## NaVWO6 (P-3)
r2SCAN results
ρ: 5.24 g/cm³
E_coh: 5.80 eV per atom

## N4H4Cl4 (P-1)
r2SCAN+rVV10 results
volume: 15.7 Å^3/atom

## Bi2Ba4O (I-42d)
HSE06 results
calculated band-gap energy: 0.34 eV

## rhombohedral LaOF
vdW-DF3-opt2 results
ρ: 6.10 g/cm³
decomposition energy ΔEd (compound minus competing phases): -53 meV/atom
lab value: LaOF (CaF2 type, Fm-3m): density = 6 g/cm³ (X-ray density from lattice constants, X-ray diffraction)

## TaAgF6 (P4_2/mcm)
HSE06 results
ΔEf: -2.89 eV per atom

## MnIF7 (C2/m)
r2SCAN results
largest atomic magnetic moment: 4.03 μ_B
Js: 0.00 T
FM stabilisation energy against the most favourable competing order: -15 meV per magnetic atom

## VFe2NiO6 (R32)
r2SCAN results
ΔEf: -1.84 eV per atom

## PtPd2Co2 (P4_12_12)
r2SCAN results
ΔEf: -0.04 eV per atom